First-principles data

bare Co(0001) surface, Cl atom (bonded to Mo, and to 2 Co of the surface; one of 2 alike) of intact adsorbed MoCl5, adsorbate coverage of 1.19 per nm² by PBEsol ΔSCF on r2SCAN+rVV10 geometries (remark: not checked against measurements; at best metastable, as a reacted form is lower) → Cl 2p3/2 binding energy plus the adsorbate-free surface's work function minus the 2p3/2 binding energy of Cl bonded to H in gaseous HCl -3.41 eV
gaseous Rh(allyl), name: (allyl)rhodium by binary-encounter-Bethe (BEB) theory on Hartree-Fock orbitals with an ωB97M-V threshold (remark: not checked against measurements; Hartree-Fock's electronic state may differ from DFT's) → σ<sub>ion</sub> (total, electron impact, 50 eV) 14.3 Å², σ<sub>ion</sub> (total, electron impact, 70 eV) 14.9 Å², σ<sub>ion</sub> (total, electron impact, 100 eV) 14.5 Å², σ<sub>ion</sub> (total, electron impact, 200 eV) 11.6 Å², σ<sub>ion</sub> (total, electron impact, 500 eV) 6.88 Å², σ<sub>ion</sub> (total, electron impact, 1000 eV) 4.19 Å²
isolated neutral N–Ge atom pair, spin-polarized (unrestricted), lowest state found by scalar-relativistic r2SCAN → expectation value of the total spin-squared operator S² at r = 1.5 Å 0.77
nickel incorporated on the aluminum sublattice at the 35.4° asymmetric Σ27 boundary joining the (1 -4 1) and (-11 -4 5) faces of two CsCl-type NiAl grains, lowest-energy configuration found, 3.83 antisites/nm² by RPBE (remark: not checked against measurements) → average ΔE<sub>seg</sub> per antisite with respect to substitution in bulk NiAl (negative values favor segregation) -0.55 eV